{"formula": "In2AlAs3", "sg": "P3m1, no. 156", "case": "at the lattice parameters of In2AlSb3", "xc": "PET-OMat-S (machine-learned potential)", "elastic constant C44 [GPa]": 21.38, "Poisson's ratio νH in the Hill approximation": 0.018, "polycrystalline P-wave velocity [km s⁻¹]": 3.403, "polycrystalline transverse sound velocity [km s⁻¹]": 2.383, "Debye temperature ΘD from the average sound velocity [K]": 237.1}
{"formula": "Cu2Co3Ni3", "sg": "P4mm", "xc": "EAM (force field)", "elastic constant C44 [GPa]": 108.9}